Simulation summary

Formula  Theory  Remark  Result
Im-3m Nb(100) on Cmcm Fe3Al2Si4(021)  r2SCAN+rVV10  -  work of separation 4.60 J/m²; shortest distance across 2.36 Å; contact potential -1.13 eV
P63/mmc V2AlC(0001) on P42/mnm CoGa3(111)  r2SCAN+rVV10  -  work of separation 4.04 J/m²; shortest distance across 2.51 Å; contact potential 0.418 eV
P63/mmc Ti3Al(10-10) on Fm-3m HoN(100)  r2SCAN+rVV10  this method failed a lab check: work of separation  work of separation 2.26 J/m²
Al-terminated 211 MAX-type Nb2AlC (0001)–Pb (001) interface  r2SCAN+rVV10  -  work of separation 1.49 J/m²; work of adhesion (at most twice the metal's surface energy) 0.933 J/m²; contact angle 0 degrees; spacing 2.50 Å